Calculated properties

Q: What does HSE06 on r2SCAN geometries give for a Ga atom (bonded to 4 O at 1.81 to 1.85 Å) (the higher in coupling of 2 such) in low-density amorphous InGaZnO$_{4}$ (5.24 g/cm³) (melt-quench model no. 8, without defects) (remark: such values missed their lab check; a learned potential made the glass)?
A: The ⁷¹Ga QCC (C_Q) is 13.3 MHz.